Calculated properties

Ag₂SnTeS₂ (space group Cmc2₁) / r²SCAN+rVV10 and r²SCAN / largest squared electromechanical coupling factor for thickness-shear vibration: 3.5 % / highest transverse thin-film piezoelectric coefficient e31,f: 0.41 C/m² / maximum energy harvesting figure of merit: 1.4 GPa